formula  symmetry  method  remark  computed minimum vertical band gap [eV]
monoclinic Ge4 S1 Se1 Te2  Pm  AM05  doubtful: the gap is so narrow that the bands may be crossed or inverted  0.272
cubic Br6 Cs2 Sn1  Fm$\bar{3}$m  WC  -  1.290